Calculated properties

With hybrid DFT (HSE06), we obtain for enargite-type copper thiophosphate a calculated Eg (direct) of 2.35 eV.

Calculations on Sr3GeO5 (space group I4cm) with hybrid DFT (HSE06) yield a calculated Eg (direct) of 4.50 eV, a calculated band gap in the presence of spin-orbit coupling of 4.50 eV, a mass per unit volume of 5.15 g cm⁻³ and a formation energy with respect to competing phases of 34 meV/atom.

With hybrid DFT (HSE06), we obtain for Cd₂CuGaTe₄ (space group I4̄2m) a calculated Eg (direct) of 1.34 eV.

Calculations on Cu₂In₂S₃Te (space group C2) with hybrid DFT (HSE06) yield a calculated Eg (direct) of 1.04 eV.

Calculations on Cu6MoO8 (space group R-3) with r²SCAN+U yield a calculated Eg (direct) of 1.37 eV.

With hybrid DFT (HSE06), we obtain for Ag2ZnGeTe4 (space group I-4) a calculated Eg (direct) of 0.87 eV.

Calculations on AlNOZn (space group Pca2₁) with hybrid DFT (HSE06) yield a calculated Eg (direct) of 3.64 eV, a mass per unit volume of 4.60 g cm⁻³ and a formation energy with respect to competing phases of 13 meV/atom.

Calculations on Ba₂BiInSe₅ (space group Cmc2₁) with hybrid DFT (HSE06) yield a calculated Eg (direct) of 2.09 eV and a calculated band gap in the presence of spin-orbit coupling of 1.64 eV. In experiments on Ba2BiInSe5 (Cmc21), the band gap is 1.4 eV.

Calculations on GeMg₃O₅ (space group P6₃mc) with hybrid DFT (HSE06) yield a calculated Eg (direct) of 3.00 eV.

With hybrid DFT (HSE06), we obtain for AgLiNd₄O₈ (space group Cmmm) (remark: 4f levels left out) a calculated Eg (direct) of 2.47 eV and a calculated band gap in the presence of spin-orbit coupling of 2.26 eV.

Calculations on Ba₂O₆SrU (space group P2₁/c) with hybrid DFT (HSE06) yield a calculated Eg (direct) of 4.20 eV.

Calculations on F₈Li₂Zn₃ (space group P4₃32) with hybrid DFT (HSE06) yield a calculated Eg (direct) of 7.11 eV.